First-principles data

r²SCAN gives tetragonal Pt5Ni4Co4 (space group #87) a worst-axis ρ0λ of 15.2 ×10⁻¹⁶ Ω m² and a current spin polarization of 57 %. r²SCAN predicts that ScTa3Mn8 (space group Cm) has a worst-axis ρ0λ of 49.1 ×10⁻¹⁶ Ω m² and a current spin polarization of 0.0 %.